Task: estimate the WC result for orthorhombic Ga2Nb3Ti3 [Pmm2, #25] (remark: doubtful: it includes the strain energy of another functional's geometry).
Answer: formation energy per atom -0.3 eV per atom

Task: estimate the PBEsol result for SnSiC2 [P-4m2].
Answer: formation energy per atom 0.3 eV per atom

Q: What does PBEsol give for trigonal NiAs2O6 [P-31m, #162]?
A: The formation energy per atom is -1.2 eV per atom.

Q: What does LDA give for orthorhombic AsAl3B4N8 [Pmm2, #25] (remark: doubtful: it includes the strain energy of another functional's geometry)?
A: The formation energy per atom is -0.6 eV per atom.

Task: estimate the r2SCAN result for tetragonal CuSnCaO3 [P4mm, #99] (remark: doubtful: it includes the strain energy of another functional's geometry).
Answer: formation energy per atom -1.6 eV per atom

Q: What does PBEsol give for PbCuO2 [P4/mmm]?
A: The formation energy per atom is -0.8 eV per atom.

Q: What does PBEsol give for orthorhombic ordered Ta0.75Nb0.25C [Cmmm, #65]?
A: The formation energy per atom is -0.7 eV per atom.

Task: estimate the PBE+D3(BJ) result for trigonal ordered In0.75Ga0.25Se [P3m1, #156].
Answer: formation energy per atom -0.5 eV per atom